Calculated properties

Calculations on Hf4In3N3Ti2 (C2/c) with r2SCAN yield a plasma frequency of 3.04 eV, an RMS Fermi velocity of 3.70 ×10⁵ m/s, a ρ_0λ product of 21.1 ×10⁻¹⁶ Ω m², a plasma frequency along the direction where it is lowest of 2.83 eV, a largest intraband plasma frequency of 3.14 eV and a best-axis ρλ of 20.5 ×10⁻¹⁶ Ω m². Calculations on As2Ba5OSe (Cmc21) with r2SCAN+rVV10 yield an a-axis hole mass m_h,a of 0.22 mₑ, a hole eff. mass (c direction) of 0.89 mₑ and a hole eff. mass (b direction) of 1.5 mₑ. With r2SCAN, we obtain for AlCuZr6 (I4/mmm) an Al quadrupolar coupling constant C_Q (absolute value) of 3.54 MHz and a highest nuclear quadrupole resonance frequency of aluminum of 1.06 MHz. With r2SCAN, we obtain for K2Mg(CO3)2 (potassium magnesium carbonate) (R-3m) an E(VB) − E(VB−1) of 0.19 eV. Calculations on AgBHg2S4 (Pmn21) with r2SCAN shifted to the HSE06 gap yield a zero-frequency electronic refractive index of 2.71, an electronic part of the relative permittivity (ε_el) of 7.33, a refractive index n (λ = 589 nm) of 3.02, a long-wavelength birefringence of 0.145, an optical anisotropy Δn (589 nm) of 0.261 and a direct-transition absorption onset at α = 1 × 10⁴ cm⁻¹ of 1.71 eV. Calculations on Ba3IrLiO9Ru (P63mc) with r2SCAN yield an ab-plane effective electron mass of 2.0 mₑ and an electron m* (∥ c) of 4.3 mₑ. Calculations on CaP5 (P21/m) with r2SCAN yield an elastic constant C44 of 28.9 GPa, an elastic constant C55 of 27.1 GPa, an elastic constant C66 of 28.4 GPa, an elastic constant C15 of -11.0 GPa, an elastic constant C25 of -5.5 GPa and an elastic constant C35 of -16.3 GPa. With r2SCAN, we obtain for CaCu3Zn2 (Cmcm) a calculated bandgap of 0.00 eV. Calculations on AcCl6Cs2Rb (C2/m) with HSE06 yield a calculated bandgap of 6.42 eV. With r2SCAN, we obtain for Al4Au3La2Zn (P-4m2) a 5d orbital population per La atom (occupied states) of 2.3, an occupied La 5d band center relative to the Fermi level of -2.18 eV, a 4f orbital population per La atom (occupied states) of 0.1, an occupied La 4f band center relative to the Fermi level of -1.82 eV, a 5d orbital population per Au atom (occupied states) of 9.5 and an occupied Au 5d band center relative to the Fermi level of -5.42 eV. Calculations on C3H9Li2NO7S (P-1) with r2SCAN+rVV10 yield a ΔH_f of -1.07 eV/atom. With r2SCAN, we obtain for Mg4Ni (Ibam) a λ_dip (reflectance) of 560 nm and a reflectance at the dip minimum of 71 %. With r2SCAN, we obtain for BBaPt2 (Ima2) a nearest-neighbour Pt–B distance of 2.02 angstrom and a nearest-neighbour Ba–Pt distance of 3.36 angstrom. With r2SCAN, we obtain for Sr2AgGa4Al3 (P-4m2) a reflectance (λ = 450 nm) of 58 %, a reflectance (λ = 550 nm) of 54 %, a reflectance (λ = 633 nm) of 51 % and a reflectance (λ = 650 nm) of 51 %. Calculations on Cl8Na2PbU (P2/m) with r2SCAN+U yield a mean atoms-in-molecules (AIM) basin volume for Na of 9.7 Å^3, a mean atoms-in-molecules (AIM) basin volume for Pb of 25.2 Å^3, a mean atoms-in-molecules (AIM) basin volume for U of 19.0 Å^3 and a mean atoms-in-molecules (AIM) basin volume for Cl of 35.9 Å^3. With r2SCAN, we obtain for HfIr4Al3 (P4/mmm) a calculated bandgap of 0.00 eV. With r2SCAN, we obtain for AgCu6Zn12 (R-3) an ε_2 at 3 eV excluding the intraband (Drude) term of 10 and an ε_2 at 5 eV excluding the intraband (Drude) term of 5.3. Calculations on Sr4PbCl10 (I4/m) with r2SCAN shifted to the HSE06 gap with spin–orbit coupling yield a zero-frequency electronic refractive index of 1.80, an electronic part of the relative permittivity (ε_el) of 3.23, a refractive index n (λ = 589 nm) of 1.83, a long-wavelength birefringence of 0.001, an optical anisotropy Δn (589 nm) of 0.001 and an Abbe's number of 31. Calculations on C11H12F2N4O3 (P21) with r2SCAN+rVV10 shifted to the HSE06 gap yield a direct-transition absorption onset at α = 1 × 10⁴ cm⁻¹ of 4.40 eV, a calculated absorption onset energy minus bandgap of 0.08 eV, a direct-transition absorption onset at α = 10 × 10⁴ cm⁻¹ of 4.52 eV, a direct optical absorption coefficient α at λ = 589 nm of 0.00 per μm and an ideal solar cell efficiency η (thickness L = 0.5 μm, direct absorption) of 0.0 %. With r2SCAN, we obtain for Ca2O9Rb2Si3 (Pc) a conduction-band effective mass of 0.51 mₑ. Calculations on ordered Sr0.5Ca0.5AuGe (P-3m1) with r2SCAN yield a Sr 4d PDOS at E_F (states/eV/Sr atom) of 0.21, a Ca 3d PDOS at E_F (states/eV/Ca atom) of 0.19, an Au 5d PDOS at E_F (states/eV/Au atom) of 0.10, a Ge 4s PDOS at E_F (states/eV/Ge atom) of 0.019 and a Ge 4p PDOS at E_F (states/eV/Ge atom) of 0.58. Calculations on AgP15 (P-1) with r2SCAN with spin–orbit coupling yield a magnitude of the valence-band spin splitting of 0.00 meV, a valence-band spin-splitting strength α_v of 0.00 eV Å, a conduction band spin-splitting energy of 0.00 meV and a conduction-band spin-splitting coefficient α of 0.00 eV Å. Calculations on C6H4N3Cl (P-1) with r2SCAN+rVV10 yield an EFG tensor eigenvalue V_zz for Cl of 37.4 ×10²¹ V/m², a Cl quadrupolar asymmetry parameter η_Q of 0.05, a Cl quadrupolar coupling constant C_Q (absolute value) of 74.0 MHz and a highest nuclear quadrupole resonance frequency of chlorine of 37.0 MHz. With r2SCAN, we obtain for V6CoRu5 (Immm) a ΔH_f of -0.29 eV/atom. With r2SCAN, we obtain for Co2Fe2Ga2IrNi (P-4m2) an elastic constant C11 of 350 GPa, an elastic constant C12 of 73.6 GPa, an elastic constant C13 of 166 GPa, an elastic constant C33 of 263 GPa, an elastic constant C44 of 138 GPa and an elastic constant C66 of 40.5 GPa. Calculations on Tl4CaCdO8 (R3m) with r2SCAN yield a mean atoms-in-molecules (AIM) charge on Tl of 1.56 e, a mean atoms-in-molecules (AIM) charge on Ca of 1.59 e, a mean atoms-in-molecules (AIM) charge on Cd of 1.30 e and a mean atoms-in-molecules (AIM) charge on O of -1.14 e. With r2SCAN, we obtain for Lu2O2(SO4) (C2/c) a ΔH_f of -2.89 eV/atom. Calculations on Cl6CsK2Rh (Pmmn) with r2SCAN+rVV10 yield a mean atoms-in-molecules (AIM) basin volume for Cs of 37.5 Å^3, a mean atoms-in-molecules (AIM) basin volume for K of 21.5 Å^3, a mean atoms-in-molecules (AIM) basin volume for Rh of 13.1 Å^3 and a mean atoms-in-molecules (AIM) basin volume for Cl of 30.7 Å^3. With r2SCAN, we obtain for Pd3TaTi2 (Cmmm) a shear modulus of elasticity of 64.4 GPa, a Young's modulus E of 173 GPa, a Poisson coefficient of 0.34, a density of 10.6 g/cc, an inverse volume compressibility of 178 GPa and an A^U of 1.5. Calculations on Au2Ga2YZn2 (R-3m) with r2SCAN yield a hyperbolic bandwidth of 0.00 eV and an average interband dielectric loss factor ε″ over the 800–2500 nm band of 42. Calculations on CaIrZn2 (Cmcm) with r2SCAN yield an EFG tensor eigenvalue V_zz for Ca of 3.18 ×10²¹ V/m², a Ca quadrupolar asymmetry parameter η_Q of 0.94, a Ca quadrupolar coupling constant C_Q (absolute value) of 3.14 MHz, a highest nuclear quadrupole resonance frequency of calcium of 0.608 MHz, an EFG tensor eigenvalue V_zz for Zn of 5.16 ×10²¹ V/m² and a Zn quadrupolar asymmetry parameter η_Q of 0.18. Calculations on CoHf4Ni3 (Pmm2) with r2SCAN yield an EFG tensor eigenvalue V_zz for Co of 5.83 ×10²¹ V/m², a Co quadrupolar asymmetry parameter η_Q of 0.34, a Co quadrupolar coupling constant C_Q (absolute value) of 59.2 MHz and a highest nuclear quadrupole resonance frequency of cobalt of 12.5 MHz.